Crystal & Space group & Case & Theory & Remark & Result \\
\hline
NbWMo2 & Immm & (100) surface, 9.5 Å film & DFT-HSE06 & - & density of states within about 0.2 eV of the Fermi level 0.675 states/eV per atom \\
(100) NbAuAl surface & I4mm, No. 107 & slab thickness = 8.9 Å & DFT-r2SCAN & - & density of states within about 0.2 eV of the Fermi level 0.545 states/eV per atom \\
In$_4$SbSe$_3$ & I4/mmm, No. 139 & - & DFT-PBEsol & - & density of states within about 0.2 eV of the Fermi level 0.351 states/eV per atom; shear modulus (Hill average) 26.34 GPa; Young's modulus (Hill average) 68.85 GPa; elastic constant C11 106.7 GPa; elastic constant C12 34.93 GPa; elastic constant C13 31.47 GPa \\
Heusler ScPd$_2$Al & Fm$\bar{3}$m, No. 225 & - & r²SCAN+SOC & - & density of states within about 0.2 eV of the Fermi level 0.450 states/eV per atom; mean Fermi velocity 6.678 10⁵ m/s \\
YPd2Au8 & - & (100) film, about 7 Å thick (on the ordered crystal's own axes), with Li for the outermost Au & DFT-PBEsol & doubtful & density of states within about 0.2 eV of the Fermi level 0.414 states/eV per atom \\
IrAl3 & P42/mnm & (100) surface, 9.8 Å film & DFT-r2SCAN & - & density of states within about 0.2 eV of the Fermi level 0.390 states/eV per atom \\
Pt$_3$Au$_2$Cu$_4$ & C2/m, No. 12 & - & DFT-PBEsol & - & density of states within about 0.2 eV of the Fermi level 0.422 states/eV per atom \\
(100) Ni$_3$Fe surface & P4/nmm, No. 129 & slab thickness = 4.9 Å & DFT-r2SCAN & - & density of states within about 0.2 eV of the Fermi level 0.840 states/eV per atom; spin polarisation near the Fermi level -61.21 %; largest spin moment on one atom 3.084 μB \\
(110) MgScAu$_2$ surface & Fm$\bar{3}$m, No. 225 & slab thickness = 14.0 Å & DFT (LDA) & - & density of states within about 0.2 eV of the Fermi level 0.588 states/eV per atom \\
(11$\bar{2}$0) NbPtCu surface & P$\bar{6}$m2, No. 187 & slab thickness = 10.8 Å & DFT (LDA) & - & density of states within about 0.2 eV of the Fermi level 0.893 states/eV per atom \\
Ru$_4$Pt & P6$_3$/mmc, No. 194 & - & DFT-HSE06 & - & density of states within about 0.2 eV of the Fermi level 0.771 states/eV per atom \\
(110) ZrW$_2$MoN$_2$ surface & P4mm, No. 99 & slab thickness = 8.5 Å & DFT-PBEsol & - & density of states within about 0.2 eV of the Fermi level 0.699 states/eV per atom \\
HfZr2TiN4 & P-6m2 & (11-20) surface, 6.2 Å film & DFT-PBEsol & - & density of states within about 0.2 eV of the Fermi level 0.620 states/eV per atom \\
Ca$_2$Ni$_2$Ge & - & thin (100)-oriented layer, roughly 9 angstroms thick, using the ordered phase's crystallographic axes & DFT-PBEsol & doubtful & density of states within about 0.2 eV of the Fermi level 0.622 states/eV per atom \\
Ru3CuAl2 & P-3m1 & (11-20) surface, 8.4 Å film & HISS & - & density of states within about 0.2 eV of the Fermi level 0.383 states/eV per atom \\
(001) Sc$_2$Ta$_3$C$_4$ surface & C2/m, No. 12 & slab thickness = 6.9 Å & DFT-r2SCAN & - & density of states within about 0.2 eV of the Fermi level 0.571 states/eV per atom \\
(110) CuSnSb$_2$ surface & I$\bar{4}$2d, No. 122 & slab thickness = 6.5 Å & DFT-PBEsol & doubtful & density of states within about 0.2 eV of the Fermi level 0.596 states/eV per atom \\
Y2AsSb & P63/mmc & (11-20) surface, 6.2 Å film & DFT-PBEsol & - & density of states within about 0.2 eV of the Fermi level 0.427 states/eV per atom \\
CoPtCu4 & P-3m1 & (11-20) surface, 7.8 Å film & DFT-r2SCAN & - & density of states within about 0.2 eV of the Fermi level 0.499 states/eV per atom; spin polarisation near the Fermi level -8.86 %; largest spin moment on one atom 2.058 μB \\
IrB$_2$ & Pmmn, No. 59 & - & DFT-PBEsol & - & density of states within about 0.2 eV of the Fermi level 0.271 states/eV per atom \\
(100) Cu$_4$Zn$_4$Al surface & I4/mmm, No. 139 & slab thickness = 7.8 Å & DFT-r2SCAN & doubtful & density of states within about 0.2 eV of the Fermi level 0.424 states/eV per atom \\
Ti$_6$Bi$_2$P & - & thin (10$\bar{1}$0)-oriented layer, approximately 12 Å thick, indexed in the ordered unit cell, with Zr on the outermost Ti sites & DFT-PBEsol & doubtful: the average over energy may be far from the value at the Fermi level itself, and can even change the other way & density of states within about 0.2 eV of the Fermi level 0.825 states/eV per atom \\
Al$_2$PAs & R$\bar{3}$m, No. 166 & - & DFT-HSE06 & - & density of states within about 0.2 eV of the Fermi level 0.240 states/eV per atom \\
(110) MgZrPdZn surface & F$\bar{4}$3m, No. 216 & slab thickness = 13.7 Å & HISS & - & density of states within about 0.2 eV of the Fermi level 0.431 states/eV per atom \\
Ag$_6$Cu & R$\bar{3}$, No. 148 & - & r²SCAN+SOC & - & density of states within about 0.2 eV of the Fermi level 0.256 states/eV per atom \\
RuIr2Co & Cm & - & DFT-PBEsol & - & density of states within about 0.2 eV of the Fermi level 1.223 states/eV per atom; mean Fermi velocity 3.354 10⁵ m/s; spin polarisation near the Fermi level 13.25 %; largest spin moment on one atom 1.143 μB \\
BaPt2Ga2 & P4/nmm & (100) surface, 8.9 Å film & DFT-r2SCAN & - & density of states within about 0.2 eV of the Fermi level 0.431 states/eV per atom \\
(10$\bar{1}$0) MgSc$_2$B$_6$ surface & P6/mmm, No. 191 & slab thickness = 9.3 Å & vdW-DF-cx & - & density of states within about 0.2 eV of the Fermi level 0.247 states/eV per atom \\
WIrO4 & Cmmm & (010) surface, 6.7 Å film & DFT (LDA) & - & density of states within about 0.2 eV of the Fermi level 0.824 states/eV per atom \\
IrNi$_2$ & I4/mmm, No. 139 & - & r²SCAN+rVV10 & - & density of states within about 0.2 eV of the Fermi level 1.601 states/eV per atom; mean Fermi velocity 3.164 10⁵ m/s \\
(110) HfV$_2$WN$_2$ surface & P4mm, No. 99 & slab thickness = 6.5 Å & MS1 & - & density of states within about 0.2 eV of the Fermi level 0.604 states/eV per atom \\
(010) LaIrAl surface & Pnma, No. 62 & slab thickness = 6.4 Å & DFT-PBEsol & - & density of states within about 0.2 eV of the Fermi level 0.601 states/eV per atom \\